Task: estimate the HSE06 on r2SCAN+rVV10 geometries result for Bi-doped antipolar orthorhombic Pbca ZrO2 with 18.8% Bi on the cation sites and 4.69% charge-compensating O vacancies on the O sites (cell and ions relaxed to zero stress, single Zr26Bi6O61 SQS cell) (remark: not checked against measurements).
Answer: theoretical bandgap (counting any defect levels) 3.34 eV

Q: What does HSE06 on r2SCAN+rVV10 geometries give for Hf0.5Zr0.5O2 in the tetragonal P42/nmc structure with La replacing 6.25% of the cations, charge-balanced by vacancies on 1.56% of the O sites (lattice-matched to the polar phase's (001) plane under -2% biaxial strain, own minimum-energy orientation, cation disorder from a single Hf15Zr15La2O63 SQS) (remark: not checked against measurements)?
A: The theoretical bandgap (counting any defect levels) is 5.48 eV.